| crystal | space group | system | method | log₁₀ of the 600 K Cu self-diffusivity D* (defect-free lattice, may be an upper limit) [log₁₀ of cm²/s] | activation energy for Cu diffusion in the perfect crystal from MD with a DFT-corrected potential [eV] |
|---|---|---|---|---|---|
| Cu2S | Cmcm | element: Cu, temperature: 600, vacancies: 0 | PET-MAD corrected by r2SCAN, by classical dynamics | -5.02 | 0.19 |